Simulation summary

At the PBE+D2 level, α-Sn shows a ΔE with respect to the β-tin structure of 172.1 meV atom⁻¹.